First-principles data

GGA-PBEsol run on BiMg₄Pd, (001) film, around 10 Å in thickness, indices relative to the ordered structure's axes finished: DOS within ~0.2 eV of EF = 0.340 states/eV per atom
AM05 run on trigonal Cr₂MnO₈Sr (P3̄) (remark: not the ground state) finished: largest local magnetic moment (spin contribution) = 4.115 Bohr magnetons
HSE run on hexagonal PdSbSr(112̄0) surface (P6̄m2), 11.3 Å thick film finished: calculated E_gap = 0.00 eV
r²SCAN run on tetragonal InPd₄Y₅(101) surface (P4/mmm), 10.3 Å thick film (remark: doubtful: the cells may differ in a second way, such as a distortion that only some of them made, so their differences needn't come from the stated change) finished: surface energy = 1.42 J/m^2